formula & space group & functional & remark & alloy formation energy referenced to the C2221 phases of sulfur and selenium [meV atom⁻¹] \\
\hline
SeS3 & P1 & rSCAN & doubtful: it includes the strain energy of another functional's geometry & 14.08 \\